First-principles data

α-quartz O2Si, Al_Si center, charge +1, spin 1, about C2 symmetry, nucleus: O with 2 Si at 1.59 to 1.63 Å, 2.54 Å from the atom with the most spin, mean of 2 alike; PBEsol on HSE06 geometries (remark: HSE06, which gave the structure, may spread the hole too far); isotropic ¹⁷O hyperfine coupling a -3.00 MHz; axial ¹⁷O hyperfine coupling b (A∥ = a + 2b) -6.80 MHz; quadrupole coupling eQVzz/h of ¹⁷O -4.37 MHz; net spin on the atom (in its Voronoi cell) 0.083 electrons